With r2SCAN+rVV10, we obtain for the band of the Si-O stretch of OH bonded to Si (mixed with the bend of OH bonded to Si; motion of the slab's own bonds; 3 modes per cell) at the reacting site before the step O-H* + SiMe2(NMe2)2 → O-SiMe2(NMe2)* + HNMe2 on hydroxylated (101) face of α-cristobalite SiO$_2$ with 4.9 OH nm⁻² present as single silanols (cell covering 1.6 square nanometres) (remark: such values missed their lab check in r2SCAN+rVV10) a harmonic wavenumber of the lowest mode in the band of 891 cm⁻¹, a position of the band's highest-lying mode in the harmonic approximation of 917 cm⁻¹, a harmonic IR band position for out-of-plane polarization of 914 cm⁻¹ and an infrared absorption wavenumber (harmonic approx., in-plane field) of 900 cm⁻¹.
With r2SCAN+rVV10, we obtain for the band of the antisymmetric N-H stretch of weakly hydrogen-bonded NH2 bonded to Si (2 modes per cell) at the reacting site after the step N-H* + Hf(MeCp)2Me(OMe) → N-Hf(MeCp)2(OMe)* + CH4 on β-Si3N4(0001) with 6.0 NH2 and 6.0 NH per nm² (1.5 nm² cell) (remark: such values missed their lab check in r2SCAN+rVV10; the product may have lower forms) a harmonic wavenumber of the lowest mode in the band of 3588 cm⁻¹ and a position of the band's highest-lying mode in the harmonic approximation of 3599 cm⁻¹.
With r2SCAN+rVV10, we obtain for the band of the rock of CH3 bonded to Si (the highest in wavenumber of 3 such; 3 modes per cell) at the reacting site after the step O-H* + SiMe3(NMe2) → O-SiMe3* + HNMe2 on fully passivated Si(100)-2×1 with one OH on each dimer atom along one side of the row and one H on each along the other (cell covering 1.2 square nanometres) (remark: the product may have lower forms) a harmonic wavenumber of the lowest mode in the band of 855 cm⁻¹ and a position of the band's highest-lying mode in the harmonic approximation of 860 cm⁻¹.
With r2SCAN+rVV10, we obtain for the band of the Ge-H stretch of GeH bonded to three Ge (4 modes per cell) at the reacting site before the step Ge-H* + Hf(NMe2)4 → Ge-Hf(NMe2)3* + HNMe2 on H–Ge(100)(2×1) with one Ge–H bond per dimer atom (cell covering 1.3 square nanometres) a harmonic wavenumber of the lowest mode in the band of 2054 cm⁻¹, a position of the band's highest-lying mode in the harmonic approximation of 2063 cm⁻¹, a harmonic IR band position for out-of-plane polarization of 2063 cm⁻¹ and an infrared absorption wavenumber (harmonic approx., in-plane field) of 2055 cm⁻¹.